First-principles data

Ge5 Ni3 Sr2 [Ibam]
functional: DFT (r2SCAN)
λ at the reflectance dip: 440 nm
R at the reflectance dip: 39 %

Fe2 Ta1 Ti3 [P4/mmm]
functional: DFT (r2SCAN)
λ at the reflectance dip: 440 nm
R at the reflectance dip: 53 %

Ga1 Y2 Zn2 [Cmmm]
functional: DFT (r2SCAN)
λ at the reflectance dip: 570 nm
R at the reflectance dip: 43 %

La2Ir2Au [Immm]
functional: DFT (r2SCAN)
λ at the reflectance dip: 600 nm
R at the reflectance dip: 44 %

Lu2 O7 Ta2 [Fd-3m]
functional: DFT (r2SCAN)
λ at the reflectance dip: 520 nm
R at the reflectance dip: 3 %

Mn2PdS4 [Fd-3m]
functional: DFT (r2SCAN)
λ at the reflectance dip: 540 nm
R at the reflectance dip: 33 %

Ba1 In2 Mg4 [R-3m]
functional: DFT (r2SCAN)
λ at the reflectance dip: 420 nm
R at the reflectance dip: 62 %

Ag2 Ca1 Pd4 [I4/mmm]
functional: DFT (r2SCAN)
λ at the reflectance dip: 460 nm
R at the reflectance dip: 44 %

Ca1 Ga5 Ni2 [Immm]
functional: DFT (r2SCAN)
λ at the reflectance dip: 410 nm
R at the reflectance dip: 48 %

Sc3NiRu2In3 [P-62m]
functional: DFT (r2SCAN)
λ at the reflectance dip: 530 nm
R at the reflectance dip: 50 %

Ga1 Sr2 Zn1 [Fm-3m]
functional: DFT (r2SCAN)
λ at the reflectance dip: 620 nm
R at the reflectance dip: 58 %

MgPdP [P-62m]
functional: DFT (r2SCAN)
λ at the reflectance dip: 640 nm
R at the reflectance dip: 21 %

LaPd [Pnma]
functional: DFT (r2SCAN)
λ at the reflectance dip: 460 nm
R at the reflectance dip: 40 %

Ag4 Nd3 Sn4 [Immm]
functional: DFT (r2SCAN)
λ at the reflectance dip: 630 nm
R at the reflectance dip: 47 %

Mo1 Os3 [P63/mmc]
functional: DFT (r2SCAN)
λ at the reflectance dip: 620 nm
R at the reflectance dip: 51 %

Ga2 La1 Sc1 [Fm-3m]
functional: DFT (r2SCAN)
λ at the reflectance dip: 460 nm
R at the reflectance dip: 52 %

Al1 Cu1 [Cmcm]
functional: DFT (r2SCAN)
λ at the reflectance dip: 480 nm
R at the reflectance dip: 60 %

MgAgAu2 [I-4m2]
functional: DFT (r2SCAN)
λ at the reflectance dip: 430 nm
R at the reflectance dip: 42 %

Al2 Cu2 Hf2 Ni1 Pt1 [P-4m2]
functional: DFT (r2SCAN)
λ at the reflectance dip: 520 nm
R at the reflectance dip: 39 %

Mo5 Ta4 Zr1 [P4/mmm]
functional: DFT (r2SCAN)
λ at the reflectance dip: 480 nm
R at the reflectance dip: 48 %

Ba1 In2 Sr1 [P4/mmm]
functional: DFT (r2SCAN)
λ at the reflectance dip: 630 nm
R at the reflectance dip: 55 %

Ca1 Fe1 Si3 [I4mm]
functional: DFT (r2SCAN)
λ at the reflectance dip: 390 nm
R at the reflectance dip: 40 %

Ac1 Al1 Si1 Zn2 [Imm2]
functional: DFT (r2SCAN)
λ at the reflectance dip: 570 nm
R at the reflectance dip: 53 %

Cu1 La2 Mg1 [P4/mmm]
functional: DFT (r2SCAN)
λ at the reflectance dip: 520 nm
R at the reflectance dip: 54 %